Calculated properties

With r2SCAN+U, we obtain for Bi1 Li4 Ni1 O6 [C2] a D_calc of 5.71 g/cm^3.
With r2SCAN, we obtain for Mo1 Nb3 Ta4 [P4/mmm] a (ρλ)_max (worst transport axis) of 7.56 ×10⁻¹⁶ Ω m².